Task: estimate the PBE0-D3(BJ) result for gaseous [ZnH(vinyl)]2.
Answer: shortest centre–ligand Zn–H bond length 1.525 Å, upper end of the range of central Zn to ligand H distances 1.966 Å, shortest centre–ligand Zn–C bond length 1.917 Å, upper end of the range of central Zn to ligand C distances 2.485 Å, intrinsic atomic orbital charge on the central Zn 1.20 e and QTAIM charge on the central Zn 0.84 e